Simulation summary

formula	system	functional	remark	height of the first electrode layer above the film's outermost cations [Å]	electrode rumpling (first atomic layer) [Å]	areal Bader charge density of the nearer half of the electrode [e/nm²]	mean QTAIM charge of the outermost F atoms in the film [e]	mean QTAIM charge of the outermost O atoms in the film [e]	maximum F–cation rumpling at the film's termination (positive for F outward) [Å]
ferroelectric o-phase (Pca21) Hf$_{0.5}$Zr$_{0.5}$O$_{2}$ (111) layer between two grounded Ru (0001) contacts	6 cation planes thick, ordered alloy, hcp Ru strained to fit the film, abrupt single-domain model, polarization counted from cubic fluorite, with 1/2 O removed and 1/2 F added for each outermost cation at its top interface, polarized away from the top interface, at the interface that the polarization points away from	r2SCAN+rVV10	not checked against measurements	2.93	0.17	-0.35	-0.80	-1.26	0.97